Simulation summary

| Compound | Space group | Theory | Remark | Formation energy [eV per atom] |
|---|---|---|---|---|
| Fe2CoNi | P3m1 | AM05 | doubtful: it includes the strain energy of another functional's geometry | 0.06 |
| TiGeO4 | P-421m | r²SCAN | - | -2.57 |